DFT results

We ran LAK on r2SCAN geometries on 4H-SiC:N (P63mc, [N] = 3.0×10²¹ cm⁻³, 6.25% of Si sites) (dopants: neutral and periodic, site: quasi-cubic, neighbors: 4 C, lattice: undoped r2SCAN, site symmetry: m, SOC: off) (remark: not checked against measurements; another form is close in energy, and other methods may prefer it; the valence band edge is ill-defined) and found that its theoretical mean energy of the majority-spin N p level in the gap (above the valence band edge) is 0.86 eV, its theoretical bottom of the majority-spin N p level in the gap (above the valence band edge) is 0.55 eV, its theoretical top of the majority-spin N p level in the gap (above the valence band edge) is 1.14 eV, its occupation of the in-gap majority-spin N p state is 100 % and its share on N of the majority-spin N p level in the gap is 33 %.
When 4H-SiC:N (P63mc, [N] = 1.0×10²¹ cm⁻³, 2.08% of Si sites) (ordered neutral h-site dopants, 4 C neighbors, undoped-host lattice (r2SCAN), site sym. 3m, w/o SOC) is calculated with TASK on r2SCAN geometries (remark: not checked against measurements; another form is close in energy, and other methods may prefer it), the theoretical mean energy of the majority-spin N p level in the gap (above the valence band edge) is 1.10 eV, the theoretical bottom of the majority-spin N p level in the gap (above the valence band edge) is 1.09 eV, the theoretical top of the majority-spin N p level in the gap (above the valence band edge) is 1.11 eV, the occupation of the in-gap majority-spin N p state is 100 % and the share on N of the majority-spin N p level in the gap is 34 %.
When Fd-3m diamond containing 1.4×10²¹ cm⁻³ of substitutional N (0.781% of all C sites) (ordered neutral dopants, r2SCAN lattice parameters of the pristine host, site symmetry 3m, spin-orbit coupling neglected) is calculated with LAK on r2SCAN geometries (remark: not checked against measurements), the theoretical mean energy of the majority-spin N p level in the gap (above the valence band edge) is 2.40 eV, the theoretical bottom of the majority-spin N p level in the gap (above the valence band edge) is 2.16 eV, the theoretical top of the majority-spin N p level in the gap (above the valence band edge) is 2.55 eV, the occupation of the in-gap majority-spin N p state is 100 % and the share on N of the majority-spin N p level in the gap is 27 %.
When cubic SiC (3C, F-43m) with 3.7% of the silicon atoms replaced by nitrogen (1.8×10²¹ cm⁻³) (ordered neutral dopants, r2SCAN lattice parameters of the pristine host, site symmetry 3m, spin-orbit coupling neglected) is calculated with TASK on r2SCAN geometries (remark: not checked against measurements; the valence band edge is ill-defined), the theoretical mean energy of the majority-spin N p level in the gap (above the valence band edge) is 1.10 eV, the theoretical bottom of the majority-spin N p level in the gap (above the valence band edge) is 0.65 eV, the theoretical top of the majority-spin N p level in the gap (above the valence band edge) is 1.43 eV, the occupation of the in-gap majority-spin N p state is 100 % and the share on N of the majority-spin N p level in the gap is 35 %.